compound; symmetry; system; functional; Voigt-Reuss-Hill Poisson ratio ν_VRH; isotropic aggregate VP [km/s]; polycrystalline transverse sound velocity [km/s]; Debye temperature derived from elastic moduli [K]
Mg₄Al₆O₁₂S; I4̄3m; on the lattice of Cd4Al6O12S; PBE; 0.202; 7.258; 4.434; 584.0